DFT results

La2BiTe (I4_1/amd); r²SCAN+rVV10; shear modulus 30 GPa; Young's modulus 77 GPa
RbAlTe2 (I4/mcm); r²SCAN+rVV10; shear modulus 14.7 GPa; Young's modulus 36.2 GPa
As2Te2Se (R-3m); r²SCAN+D4; shear modulus 22 GPa; Young's modulus 53 GPa
LaCoSb2 (P4/nmm); r²SCAN; shear modulus 37 GPa; Young's modulus 94 GPa